Computed values

Crystal & System & Method & Remark & ⟨ICOHP⟩ of the F–Rh bonds of an fcc-site F adatom bonded to 3 Rh [eV] & Average order of the F–Rh bonds as given by ICOBI for added fluorine occupying an fcc hollow and attached to 3 Rh \\
\hline
Rh(111) surface carrying 8.0 adsorbed fluorine atoms per nm², with no termination before adsorption & 0.75 nm² cell & r²SCAN+rVV10 & from a provisional projection; r2SCAN+rVV10's magnetism here may be an artefact & -1.37 & 0.17 \\